non-crystalline Si$_{0.4}$C$_{0.36}$H$_{0.24}$ (ρ = 2.502 g/cm³) by r2SCAN+rVV10 (remark: a learned potential made the glass) → Young's modulus 208 GPa, mean nearest-neighbour bond distance 1.914 angstrom, energy of formation 0.0656 eV atom⁻¹, P -2.5 GPa
amorphous Zr48Ta42Hf10 oxide by r2SCAN+rVV10 (remark: a learned potential made the glass) → mass per unit volume 7.149 g/cm^3, Young's modulus 125 GPa, avg. CN of cations 6.32, mean nearest-neighbour bond distance 2.074 angstrom, energy of formation -3.38 eV atom⁻¹
non-crystalline Sb$_{40}$S$_{33}$Ge$_{27}$ by r2SCAN with HSE06's shift (remark: a learned potential made the glass) → index of refraction at 1550 nm 4.388
non-crystalline SiO$_{2}$-Al$_{2}$O$_{3}$-SrO (molar ratio 65.5:14.9:19.5) by r2SCAN (remark: a learned potential made the glass) → ΔE$_{f}$ -3.061 eV atom⁻¹
non-crystalline ZrO$_{2}$-HfO$_{2}$-TiO$_{2}$-La$_{2}$O$_{3}$ (molar ratio 40.8:36.6:17.8:4.7) by r2SCAN with HSE06's shift (remark: a learned potential made the glass) → calculated band gap energy by the Tauc method 4.51 eV, index of refraction at 633 nm 2.165
amorphous Ti56Ta37Lu7 oxide by r2SCAN with HSE06's shift (remark: a learned potential made the glass) → calculated band gap energy by the Tauc method 4.20 eV, index of refraction at 633 nm 2.255
non-crystalline In$_{0.56}$Zn$_{0.35}$Sn$_{0.09}$O$_{1.37}$ by r2SCAN (remark: a learned potential made the glass) → static dielectric constant ε$_{0}$ 15.7
non-crystalline Te$_{78}$S$_{17}$Ag$_{5}$ by r2SCAN+rVV10 (remark: a learned potential made the glass) → mass per unit volume 5.512 g/cm^3, Young's modulus 20.5 GPa, average number of nearest neighbors per atom 2.52, mean nearest-neighbour bond distance 2.753 angstrom, energy of formation 0.118 eV atom⁻¹
amorphous Si53Al27Ti20 oxide by r2SCAN+rVV10 (remark: a learned potential made the glass) → mass per unit volume 2.643 g/cm^3, Young's modulus 78.0 GPa, avg. CN of cations 4.21, mean nearest-neighbour bond distance 1.716 angstrom, energy of formation -3.06 eV atom⁻¹
non-crystalline SnO$_{2}$-SiO$_{2}$-WO$_{3}$ (molar ratio 68:19:13) by r2SCAN with HSE06's shift (remark: a learned potential made the glass) → calculated band gap energy by the Tauc method 3.34 eV, index of refraction at 633 nm 1.947
amorphous Zn36In24Sn22Mg18 oxide by r2SCAN with HSE06's shift (remark: a learned potential made the glass) → index of refraction at 633 nm 2.022
non-crystalline La$_{2}$O$_{3}$-Al$_{2}$O$_{3}$-ZrO$_{2}$-HfO$_{2}$ (molar ratio 39.7:19:31.7:9.5) by r2SCAN+rVV10 (remark: a learned potential made the glass) → mass per unit volume 5.658 g/cm^3, Young's modulus 93.3 GPa, avg. CN of cations 6.10, mean nearest-neighbour bond distance 2.283 angstrom, energy of formation -3.62 eV atom⁻¹
non-crystalline Si$_{0.86}$Ti$_{0.09}$Y$_{0.05}$O$_{1.18}$N$_{0.53}$ by a learned potential → density (d) 2.762 g/cm^3, total atom concentration 76.11 atoms/nm³, cation coordination number (average) 4.16
non-crystalline Al$_{2}$O$_{3}$-SiO$_{2}$-B$_{2}$O$_{3}$-SrO (molar ratio 28.9:42.3:12:16.9) by r2SCAN+rVV10 (remark: a learned potential made the glass) → mass per unit volume 2.760 g/cm^3, Young's modulus 70.5 GPa, avg. CN of cations 4.33, mean nearest-neighbour bond distance 1.855 angstrom, energy of formation -3.04 eV atom⁻¹
non-crystalline Sn$_{0.42}$In$_{0.37}$Zn$_{0.21}$O$_{1.605}$ by r2SCAN (remark: a learned potential made the glass) → static dielectric constant ε$_{0}$ 16.4
non-crystalline MgO-doped La$_{2}$O$_{3}$ (23 mol% MgO) by r2SCAN with HSE06's shift (remark: a learned potential made the glass) → calculated band gap energy by the Tauc method 4.91 eV, index of refraction at 633 nm 2.083
non-crystalline In$_{2}$O$_{3}$-SnO$_{2}$-Al$_{2}$O$_{3}$-Ga$_{2}$O$_{3}$ (molar ratio 30.6:38.7:16.9:13.7) by r2SCAN (remark: a learned potential made the glass) → static dielectric constant ε$_{0}$ 13.8
non-crystalline Zr$_{0.41}$Hf$_{0.23}$Y$_{0.2}$Al$_{0.16}$O$_{1.01}$N$_{0.54}$ by r2SCAN (remark: a learned potential made the glass) → static dielectric constant ε$_{0}$ 25.5
amorphous La39Sc34Hf27 oxide by r2SCAN+rVV10 (remark: a learned potential made the glass) → mass per unit volume 6.545 g/cm^3, Young's modulus 117 GPa, avg. CN of cations 6.43, mean nearest-neighbour bond distance 2.277 angstrom, energy of formation -3.78 eV atom⁻¹
non-crystalline Se$_{58}$Te$_{30}$As$_{12}$ by r2SCAN+rVV10 (remark: a learned potential made the glass) → mass per unit volume 4.809 g/cm^3, Young's modulus 16.0 GPa, average number of nearest neighbors per atom 2.19, mean nearest-neighbour bond distance 2.520 angstrom, energy of formation 0.0654 eV atom⁻¹
amorphous Hf52La30Si18 oxide by r2SCAN (remark: a learned potential made the glass) → static dielectric constant ε$_{0}$ 16.8
non-crystalline ZrO$_{2}$-HfO$_{2}$-PbO (molar ratio 47:27:26) by r2SCAN with HSE06's shift (remark: a learned potential made the glass) → calculated band gap energy by the Tauc method 3.83 eV, index of refraction at 633 nm 2.198
non-crystalline As$_{31}$Se$_{29}$Te$_{23}$Ge$_{17}$ by r2SCAN+rVV10 (remark: a learned potential made the glass) → mass per unit volume 4.758 g/cm^3, Young's modulus 18.4 GPa, average number of nearest neighbors per atom 2.65, mean nearest-neighbour bond distance 2.505 angstrom, energy of formation -0.0138 eV atom⁻¹
non-crystalline SnO$_{2}$-ZnO-WO$_{3}$-Ga$_{2}$O$_{3}$ (molar ratio 52.8:22.8:20.7:3.6) by r2SCAN+rVV10 (remark: a learned potential made the glass) → mass per unit volume 6.393 g/cm^3, Young's modulus 99.4 GPa, avg. CN of cations 5.34, mean nearest-neighbour bond distance 1.999 angstrom, energy of formation -1.86 eV atom⁻¹